HSE06 on r2SCAN geometries predicts that an O atom (bonded to 2 In and 1 Ga; to 2 In, 1 Ga and 1 Zn without the defect; 3.21 Å from the defect) at an O vacancy holding one H (charge -1; as H on metal; the missing O was bonded to 1 In and 3 Zn; nearest metals Zn at 1.7 Å, In at 2.0 Å, Zn at 2.3 Å, Zn at 3.1 Å and Zn at 3.2 Å) in reduced-density amorphous InGaZnO4 (ρ = 4.75 g cm⁻³) (remark: such values missed their lab check; a learned potential made the glass; it may ionize in a larger cell; metals trap two of the electrons, and in HSE06 such forms are almost never as stable as charge +1) has a quadrupole coupling C_Q of ¹⁷O of 4.99 MHz.